Within hybrid DFT (HSE06), a Co5Pd2(100) slab (C2/m, No. 12) (t_film = 8.4 Å) is found to have a density of electronic states g(E) within roughly 0.2 eV on either side of the Fermi level of 0.258 states/eV per atom and a spin polarization around the Fermi energy of -12.41 %.